ZnPdZr6 (Pm-3, no. 200) | r2SCAN (remark: the magnetic order is undecided) | largest atomic moment 0.06 μB | magnetisation 0.05 T | size of the spin polarisation at Fermi level 2 % | lead of parallel spins over the best other order 0.0 meV per magnetic atom
Li5NbO5 (C2/m) | r2SCAN | energy of formation -2.45 eV/atom
SnAg3Te3 (R-3, no. 148) | HSE06 | volume 27.8 Å³/atom
ZrLi2TeO6 (R3, no. 146) | HSE06 | calculated band gap 4.99 eV; vs lab value: band gap = 4.06 eV
InCo2Nd2 (Cmmm, no. 65) | r2SCAN | energy of formation -0.26 eV/atom
PbAu3O6 (C2/m) | r2SCAN (remark: the magnetic order is undecided) | net moment 0.00 μB/atom
PbCd6O8 (Fm-3m) | HSE06 | calculated least direct gap 1.28 eV | calculated band gap with spin-orbit coupling 1.27 eV
CdLuRbTe3 (Cmcm, no. 63) | HSE06 | calculated band gap 2.18 eV